Formula & Symmetry & System & Theory & Remark & Result & experiment \\
\hline
VWSe₄ & No. 14 & no spin & DFT-PBEsol & - & unit-cell parameter a 6.526 angstrom; lattice constant b 5.500 angstrom; lattice constant c 7.043 angstrom; calculated density 8.164 g/cm³; mean nearest-neighbour distance 2.461 angstrom & - \\
SrSi₆N₈ & No. 44 & - & DFT-PBEsol & - & largest N–ligand distance in the first coordination shell 1.766 angstrom & - \\
Hf3ZrO8 & P-4m2 & -0.8% biaxial strain in the (110) plane & DFT (LDA) & - & strain along the (110) plane normal 0.337 % & - \\
WTeO₆ & No. 127 & - & DFT-PBE & doubtful: it includes the strain energy of another functional's geometry & ΔHf -1.19 eV per atom & - \\
Co₂MoVSi₂ & No. 31 & - & DFT-PBEsol & - & average volume per atom 12.0 A^3/atom & - \\
SnNaSb & No. 129 & - & WC & - & ΔHf -0.14 eV per atom & - \\
PtCoFe & No. 44 & - & DFT-PBEsol & - & calculated band gap 0.00 eV & - \\
RuWCN & Pmn21 & - & DFT-r2SCAN & doubtful: it includes the strain energy of another functional's geometry & ΔHf 0.07 eV per atom & - \\
Al₆NbW & No. 123 & - & PET-OMat-S (machine-learned potential) & - & average volume per atom 15.6 A^3/atom & - \\
Nb₂VZr₂N₅ & No. 160 & - & PET-OMAD-S (machine-learned potential) & without LO-TO splitting & top zone-centre optical mode 579 1/cm & - \\
AIS & No. 39 & - & DFT-PBEsol & - & relative energy E_rel (reference: I4̄2d ordering) 37.54 meV per atom & - \\
MoW₃Se₄Te₄ & No. 156 & - & SCAN & - & calculated minimum direct band gap 0.570 eV & - \\
1T-TiSe2 & P-3m1 & -1.5% biaxial strain in the (0001) plane & DFT (LDA) & - & lowest optical-branch frequency at the BZ center (negative for an imaginary mode) 144.4 1/cm & - \\
Bi4Si3O12 & I-43d & +0.8% uniaxial strain along [001] & DFT-PBEsol & - & calculated density 6.768 g/cm³; mean nearest-neighbour distance 1.757 angstrom; distance from bismuth to the closest atom in its first coordination shell 2.189 angstrom; largest Bi–ligand distance in the first coordination shell 2.197 angstrom; average transverse strain -0.126 % & unstrained Bi4Si3O12 (eulytite, I-43d): density 6.6 g/cm³ \\
Cu₃Rb₂S₄ & No. 69 & - & SevenNet-0 (machine-learned potential) & - & lowest optical-branch frequency at the BZ center (negative for an imaginary mode) 51.20 1/cm & - \\
germanium monosulfide & - & sheet, +1% biaxial strain in its plane & HSE06@PBE & - & calculated band gap 2.08 eV & - \\